DFT results

alpha-Al2O3 [R-3c, no. 167], Ni at an interstitial site (Ni_i), charge +2, spin 1, about S6 symmetry, nucleus: O with 4 Al at 1.90 to 2.08 Å and 1 Ni at 1.97 Å, 1.97 Å from the atom with the most spin, mean of 6 alike by HSE06 -> Fermi contact hyperfine coupling a_iso of ¹⁷O -20.7 MHz, anisotropic part b of the ¹⁷O hyperfine interaction (A∥ = a_iso + 2b) -6.76 MHz, ¹⁷O CQ 2.13 MHz, electric field gradient asymmetry parameter 0.38, net unpaired spin inside the atomic Voronoi polyhedron 0.060 electrons, net s-electron spin within the atom's projector augmented-wave sphere 0.005 electrons